Calculated properties

H12Si108 model of a-Si:H with 10% H, reaction Si-H + H2S → Si-SH + H2 of one molecule with one Si-H bond, chosen typical bond 1.5 Å, attacked Si 1×H + 3×Si, leaving H 1×Si by r2SCAN+rVV10 (remark: this method missed its lab check on reaction energies; a learned potential made the glass; some cells of the glass have a lower form) => ΔG_rxn (25 °C, gas-phase byproduct, each gas at 1 bar) -0.06 eV, ΔG_rxn (400 °C, gas-phase byproduct, each gas at 1 bar) 0.09 eV, ΔG_rxn (900 °C, gas-phase byproduct, each gas at 1 bar) 0.24 eV
non-crystalline MgSiO3, reaction Mg-O + HCl → Mg-Cl + H-O of one molecule with one Mg-O bond, at one typical 2.35 Å bond of the attacked MgO6 unit, leaving-group O attached to 1 Si and 3 Mg, its other bonds at 79°, 113° and 126° to this one by r2SCAN+rVV10 (remark: this method missed its lab check on reaction energies; a learned potential made the glass; other bonds change too; the search is unsure in glasses with a metal; the molecule splits at another bond first) => ΔrG at 25 °C and gas partial pressures of 1 bar each 1.40 eV, ΔrG at 400 °C and gas partial pressures of 1 bar each 1.99 eV, ΔrG at 900 °C and gas partial pressures of 1 bar each 2.75 eV
non-crystalline GeS2, reaction S-S + HBr → S-Br + H-S of one molecule with one S-S bond, single bond picked as typical, 2.06 Å, attacked S with S/Ge neighbour counts 1/1, leaving S with S/Ge counts 1/1, angle 102° to the bond by r2SCAN+rVV10 (remark: this method missed its lab check on reaction energies; a learned potential made the glass) => ΔrG at 25 °C and gas partial pressures of 1 bar each 0.77 eV, ΔrG at 400 °C and gas partial pressures of 1 bar each 1.30 eV, ΔrG at 900 °C and gas partial pressures of 1 bar each 1.96 eV
amorphous Hf2Si2O5N2, reaction Hf-O + HBr → Hf-Br + H-O of one molecule with one Hf-O bond, at one 2.02 Å bond picked for a low transition state, with the attacked Hf bonded to 3 O and 2 N, and the leaving O to 1 Si and 1 Hf at an angle of 104° to the bond by r2SCAN+rVV10 (remark: this method missed its lab check on reaction energies; a learned potential made the glass; the search is unsure in glasses with a metal; the attacked bond doesn't fully break) => ΔrG at 25 °C and gas partial pressures of 1 bar each 0.69 eV, ΔrG at 400 °C and gas partial pressures of 1 bar each 1.28 eV, ΔrG at 900 °C and gas partial pressures of 1 bar each 2.03 eV
SiO2 glass with six Si atoms per OH group (represented by Si36O75H6), reaction Si-O + H2S → Si-SH + H-O of one molecule with one Si-O bond, single reaction site picked for a low TS: breaking bond 1.61 Å, first shell of attacked Si 4 O, first shell of leaving O 2 Si, angle at leaving atom 140° by r2SCAN+rVV10 (remark: this method missed its lab check on reaction energies; the glass is a bond-switching model) => ΔrG at 25 °C and gas partial pressures of 1 bar each 1.23 eV, ΔrG at 400 °C and gas partial pressures of 1 bar each 1.82 eV, ΔrG at 900 °C and gas partial pressures of 1 bar each 2.56 eV
non-crystalline InGaZnO4, reaction Zn-O + H2S → Zn-SH + H-O of one molecule with one Zn-O bond, at one 1.97 Å bond picked for a low transition state and for a low product, with the attacked Zn bonded to 4 O, and the leaving O to 2 Zn and 2 In at angles of 84°, 113° and 166° to the bond by r2SCAN+rVV10 (remark: this method missed its lab check on reaction energies; a learned potential made the glass; other bonds change too; the search is unsure in glasses with a metal; the attacked bond doesn't fully break) => ΔrG at 25 °C and gas partial pressures of 1 bar each 0.36 eV, ΔrG at 400 °C and gas partial pressures of 1 bar each 1.02 eV, ΔrG at 900 °C and gas partial pressures of 1 bar each 1.88 eV
non-crystalline TiO2, reaction Ti-O + CH3OH → Ti-OCH3 + H-O of one molecule with one Ti-O bond, single site chosen for a low-energy product: bond length 1.93 Å, Ti under attack with 5 O neighbors, departing O with 2 Ti neighbors and a bond angle of 155° by r2SCAN+rVV10 (remark: this method missed its lab check on reaction energies; a learned potential made the glass; other bonds change too; the search is unsure in glasses with a metal; the attacked bond doesn't fully break; includes a lasting rearrangement of the glass) => ΔrG at 25 °C and gas partial pressures of 1 bar each 0.40 eV, ΔrG at 400 °C and gas partial pressures of 1 bar each 1.13 eV, ΔrG at 900 °C and gas partial pressures of 1 bar each 2.06 eV
hydrogenated amorphous silicon carbide (SiC:H) with 42% H (modelled as Si40C44H60), reaction Si-C + HBr → Si-Br + H-C of one molecule with one Si-C bond, at one 1.92 Å bond picked as typical, with the attacked Si bonded to 4 C, and the leaving C to 2 H and 2 Si at angles of 103°, 109° and 120° to the bond by r2SCAN+rVV10 (remark: this method missed its lab check on reaction energies; the glass is a bond-switching model) => ΔrG at 25 °C and gas partial pressures of 1 bar each 2.92 eV, ΔrG at 400 °C and gas partial pressures of 1 bar each 3.55 eV, ΔrG at 900 °C and gas partial pressures of 1 bar each 4.37 eV
non-crystalline SiBCN with 8 atom % H (represented by Si28B24N54C8H10), reaction B-C + HBr → B-Br + H-C of one molecule with one B-C bond, single representative site, B-C length 1.57 Å, attacked B coordination 2 N + 1 C, leaving C coordination 2 B + 2 Si, angles at C of 108, 113 and 114 deg to the bond by r2SCAN+rVV10 (remark: this method missed its lab check on reaction energies; the glass is a bond-switching model; this glass's gap and easiest reactions may be those of defects) => ΔrG at 25 °C and gas partial pressures of 1 bar each 2.32 eV, ΔrG at 400 °C and gas partial pressures of 1 bar each 2.96 eV, ΔrG at 900 °C and gas partial pressures of 1 bar each 3.79 eV